Simulation summary

[HSE06 hybrid DFT] LiMgPtSn in F-43m: formation energy per atom = -0.77 eV per atom